First-principles data

| Formula | Symmetry | System | Theory | Remark | Average electron effective mass [m0] |
|---|---|---|---|---|---|
| Al2GeSe | I-42d | biaxial ε_∥ = -1.6%, (001) plane | optB88-vdW | - | 0.10 |
| BI3 | P63/m | - | optB86b-vdW | doubtful | 2.03 |
| CrSeBr | C2/m | - | r²SCAN+rVV10 | - | 0.65 |
| wolframite-type MoMgO4 | P2/c | - | rMGGAC | - | 1.91 |
| C4H8Cl2N8Zn | P21/c | - | DFT (LDA) | doubtful | 2.67 |
| S | C2/c | biaxial ε_∥ = +1.5%, (100) plane | rev-vdW-DF2 | - | 0.71 |
| B7NAs6 | I-4m2 | - | GFN1-xTB (tight binding) | - | 0.31 |
| Al2Ga2Te5Se | P1 | - | mBJ | - | 0.28 |
| KAgMnCl6 | P312 | - | DFT-PBEsol | doubtful | 4.27 |
| defect chalcopyrite HgIn2Te4 | I-4 | - | PBEsol+D3 | - | 0.05 |
| Ba2SiO4 | P21/m | biaxial ε_∥ = -2.4%, (100) plane | r²SCAN-L | - | 0.48 |
| NbBiO4 | Cmcm | - | DFT-PBEsol | - | 0.79 |
| Rb4ZrTiAs4 | I222 | - | DFT-PBEsol | - | 1.38 |
| Be4MgSSe4 | R3m | biaxial ε_∥ = +2%, (10-10) plane | EV93 | - | 0.44 |
| RbCl2 | I4/mmm | +3% biaxial strain in the (110) plane, other dimensions held | DFT-PBEsol | - | 1.26 |
| AgC4N3 | Ima2 | - | rev-vdW-DF2 | doubtful | 4.03 |